Al5InGa2Sb2As6 (space group Pm, #6); RPBE; theoretical E_gap 0.73 eV
Ca3Zr3In2N2 (space group P-4m2, #115); PBEsol; theoretical E_gap 0.00 eV
InB2N3 (space group P3m1, #156), -3.6% uniaxial strain along [0001]; HSEsol; theoretical E_gap 1.55 eV
InGaTe2 (space group I222, #23); HSE06 (remark: doubtful: the step to a band edge, which was taken from another method's bands, may not hold here); theoretical E_gap 0.51 eV
Ga2CO (space group P-6m2, #187), on the lattice of Al2CO; PBE; theoretical E_gap 0.00 eV
GaAl2F9 (space group P4/mmm, #123); PBEsol (remark: doubtful); theoretical E_gap 5.53 eV
In6MoO12 (space group R-3, #148); LDA; theoretical E_gap 1.96 eV
In3AlGaAs5 (space group Cm, #8); mBJ; theoretical E_gap 1.07 eV
Hf2ZrO6 (space group P-3m1); HSE06@PBE; theoretical E_gap 5.53 eV
Au2Cu2InBi (space group I4mm, #107); PBEsol; theoretical E_gap 0.00 eV
In3GaN4 (space group Pm, #6), -0.75% biaxial strain in the (001) plane; PBE; theoretical E_gap 0.00 eV
Cu2InGaO4 (space group P-3m1); HSE06; theoretical E_gap 1.68 eV
Sc3GaAl2N6 (space group Cm, #8), +2.25% shear strain between [100] and [001]; PBE; theoretical E_gap 2.58 eV
WMo3S8 (space group Pmm2, #25), at 3 GPa; HSE06@PBE; theoretical E_gap 1.07 eV
alpha-LiAlO2, +0.5% biaxial strain in the (11-20) plane; HSE06@PBE; theoretical E_gap 8.61 eV
TaMoIr3Co3 (space group Amm2, #38); PBE; theoretical E_gap 0.00 eV